Calculated properties

r²SCAN+rVV10 gives Ga2CaTe4(011) (#66) a surface energy of 0.30 J/m².
r²SCAN+rVV10 predicts that the (013) surface of Mn3Fe (Pmmm) has a work function of 4.21 eV.
r2SCAN predicts that Ca4SiAs (P4/mmm) has a resistivity at 300 K of a square wire 8 nm wide in r2SCAN, with any correction for spin-orbit coupling of 82.5 μΩ cm, a Drude lifetime of the electrons at 300 K in r2SCAN, with any correction for spin-orbit coupling of 13.0 fs, a phonon-limited resistivity at 77 K by Ziman's formula in r2SCAN, with any correction for spin-orbit coupling of 7.91 μΩ cm, a plasma energy in r2SCAN, with any correction for spin-orbit coupling of 2.63 eV, a rise of the phonon-limited resistivity with temperature at 300 K in r2SCAN, with any correction for spin-orbit coupling of 0.365 % per K and a ratio of the highest to the lowest resistivity by direction of 1.10.
r2SCAN predicts that Sm3Mg4Ga4 (Immm) has a formation energy of -0.53 eV per atom.
HSE06 predicts that CsMnH3 (R-3m) has a theoretical band gap of 2.03 eV.
r2SCAN predicts that TbMn4Si2 (P42/mnm) has a bulk modulus of 82 GPa.
As measured, Y2O3 (cubic, Ia-3) has a thermal conductivity of 14 W/(m K) (polycrystal, 300 K). Boltzmann equation in the hybrid HSE06 gives Y2O3 (#167) a share of the lattice thermal conductivity that is tunnelling between modes at 300 K by the Boltzmann equation in HSE06 of 2.67 %, a ratio of the best direction's lattice thermal conductivity to the worst's at 300 K by the Boltzmann equation in HSE06 of 1.07, a lattice thermal conductivity in HSE06 at 300 K in the worst direction of 12.2 W/(m K), a mean width of the phonons, as a share of their frequency, at 300 K by the Boltzmann equation in HSE06 of 1.67 % and a mean lattice thermal conductivity at 300 K by the Boltzmann equation in HSE06 of 12.72 W/(m K).
r²SCAN+rVV10 gives Bi3TaO7 (P-1) a shear modulus of 34 GPa and a Young's modulus of 85 GPa.
r²SCAN+rVV10 predicts that PtSnSe (P213) has a magnetic moment of 0.00 μB per atom.
r2SCAN predicts that ordered Zr0.125Ti0.875N (#225) has a volume of 9.8 Å³ per atom.
r2SCAN gives Zn2Ba2Ge3 (#12) a formation energy of -0.40 eV per atom.
r2SCAN predicts that antiperovskite Sc3InC (Pm-3m) has a share of the positive part of the expansion at 300 K that modes with a negative Grüneisen parameter cancel, by r2SCAN of 0.00 % and a mean linear thermal expansion at 300 K in the full quasi-harmonic approximation by r2SCAN of 8.3 10⁻⁶/K.
r2SCAN gives Al2InP3(100) (#44) an ionization energy of 5.82 eV.
r2SCAN gives NiGeF6 (#148) a free path beyond which half of the heat is carried at 300 K by the Boltzmann equation in r2SCAN of 30.0 nm and a share of the heat-carrying phonons' scattering that is by four-phonon collisions at 300 K by the Boltzmann equation in r2SCAN of 9.6 %.
r2SCAN gives VWNi6 (Pmm2) a formation energy of -0.15 eV per atom.
r2SCAN predicts that Hf3O (R-3c) has a density of 13.43 g/cm³, an energy above competing phases of 0 meV/atom and a states at Fermi level of 0.25 per eV per atom.